Simulation summary

Calculations on Pd2Ag3Au (Cmmm) with r²SCAN yield a compression modulus of 135 GPa.